At the RPBE level, a 2D form of Mn₂SeTe shows a net magnetization of 0.70 μB/atom. At the LDA+U level, orthorhombic KRb₃Ni₂O₄ (Amm2, No. 38) ((001) in-plane biaxial strain of +2.4%) shows a net magnetization of 0.40 μB/atom. According to rev-vdW-DF2, orthorhombic FeCo₃ (Pmm2, No. 25) ((001) in-plane biaxial strain of +0.5%) has a net magnetization of 1.76 μB/atom. At the DFT-r2SCAN level, monoclinic AgTlV₂O₆ (C2/c, No. 15) shows a net magnetization of 0.00 μB/atom. According to PBE+U, orthorhombic K₂FeSi₂O₆ (C222₁, No. 20) has a net magnetization of 0.36 μB/atom. According to mBJ, γ-HMnO₂ (P2₁/c, No. 14) (under +2.25% shear between [100] and [010]) has a net magnetization of 0.00 μB/atom. According to DFT-PBEsol, rhombohedral TiOF (titanium(III) oxyfluoride) (R3̄m, No. 166) has a net magnetization of 0.33 μB/atom. According to DFT-r2SCAN, RbKCuBr4 (I-4m2) has a net magnetization of 0.14 μB/atom. According to DFT-PBE, orthorhombic MnFePt₂ (Pmmm, No. 47) (remark: not the ground state) has a net magnetization of 1.89 μB/atom. At the AM05 level, rhombohedral KTiSe₂ (R3m, No. 160) ((0001) in-plane biaxial strain of -3%) shows a net magnetization of 0.00 μB/atom. According to AM05, monoclinic H₄CoO₂BrCl (Cm, No. 8) (ferromagnetic (001) sheets with alternating magnetization) has a net magnetization of 0.00 μB/atom. At the DFT-r2SCAN level, rhombohedral MnPbO₃ (R3c, No. 161) (remark: not the ground state) shows a net magnetization of 0.60 μB/atom. At the DFT-PBE level, LiScFe2O4 (P4/mmm) shows a net magnetization of 0.70 μB/atom. At the PBE+U level, orthorhombic LiNbV₂O₈ (Pmmn, No. 59) shows a net magnetization of 0.00 μB/atom. According to DFT-PBE, La2MnN2Cl2 (I4/mmm) has a net magnetization of 0.46 μB/atom. According to PBE+U, SrCa4Fe2O8 (I4/mmm) has a net magnetization of 0.00 μB/atom.